Mg₂OsCu₃ (R3̄m) was studied in r²SCAN, where its net moment equals 0.00 μB/atom. Within HSE06, Ru₂VIn (Fm3̄m) is found to have a net moment of 0.00 μB/atom. Within HSE06, Sc₂CSe (R3̄m) is found to have a net moment of 0.00 μB/atom. Within vdW-DF-cx, PbNdO (P4/nmm) (remark: 4f moments left out) is found to have a net moment of 0.00 μB/atom. Within r²SCAN+rVV10, ScPtZn (Cmcm) is found to have a net moment of 0.00 μB/atom. Within r²SCAN, Ag3InF6 (P21/c) is found to have a net moment of 0.00 μB/atom. ErNi4P2 (P42/mnm) was studied in r²SCAN (remark: 4f moments left out), where its net moment equals 0.00 μB/atom. Within HSE06, NaGaP (C2/m) is found to have a net moment of 0.00 μB/atom. ordered In₀.₅Ga₀.₅Se₀.₅S₀.₅ (P3̄m1) was studied in HSE06, where its net moment equals 0.00 μB/atom. LaTiBi₃ (Pbcm) was studied in r²SCAN+rVV10, where its net moment equals 0.00 μB/atom. Within r²SCAN, quartz-type GeO₂ is found to have a net moment of 0.00 μB/atom. Within r²SCAN+U, BaSr₂₃Ni₂₄O₇₂ (Cm) is found to have a net moment of 0.00 μB/atom. Within r²SCAN+rVV10, Sr₃Zn₄Ge₄ (Immm) is found to have a net moment of 0.00 μB/atom. Within r²SCAN+rVV10, LiNbO3-type MgSnO₃ is found to have a net moment of 0.00 μB/atom. ScCrTeO6 (P-31c) was studied in r²SCAN+U, where its net moment equals 0.00 μB/atom. NbPtTe₅ (Cmcm) was studied in r²SCAN+rVV10, where its net moment equals 0.00 μB/atom. Within r²SCANh, Mg₁₈Hg₁₇MnS₃₆ (C2) (remark: the magnetic order is undecided) is found to have a net moment of 0.07 μB/atom. WN2 (P6422) was studied in HSEsol, where its net moment equals 0.00 μB/atom. Within r²SCAN+rVV10, Mg₄TiN₄ (Cmcm) is found to have a net moment of 0.00 μB/atom. Bi₂₄V₂O₄₁ (P222) was studied in PBE0, where its net moment equals 0.00 μB/atom. Within r²SCAN, Al(SO₄)(OH) (C2/c) is found to have a net moment of 0.00 μB/atom. Within r²SCAN, Ti3SiC2 (P63/mmc) is found to have a net moment of 0.00 μB/atom. Within r²SCAN, YPd8 (I4/mmm) is found to have a net moment of 0.00 μB/atom. Within r²SCAN, Pt₇Ga (Fm3̄m) is found to have a net moment of 0.00 μB/atom. Within r²SCAN+rVV10, ordered VTe₀.₅Se₁.₅ (Pm) (remark: the magnetic order is undecided) is found to have a net moment of 0.42 μB/atom. Within r²SCAN+rVV10, SrAuGa (Imm2) is found to have a net moment of 0.00 μB/atom. Within r²SCAN, L11 PdAg is found to have a net moment of 0.00 μB/atom. Ca₂Ni₃O₈ (C2/m) was studied in r²SCAN+U+rVV10, where its net moment equals 0.00 μB/atom. Within r²SCAN, KAu₂Cd₄ (I4/mmm) is found to have a net moment of 0.00 μB/atom. Within r²SCAN, ZnTi₄N₃ (P6₃/mmc) is found to have a net moment of 0.00 μB/atom. Within r²SCAN, CuIn₃As₂Se₂ (P4̄m2) is found to have a net moment of 0.00 μB/atom. Within r²SCAN+rVV10, La₂MgPdO₆ (P2₁/c) is found to have a net moment of 0.00 μB/atom.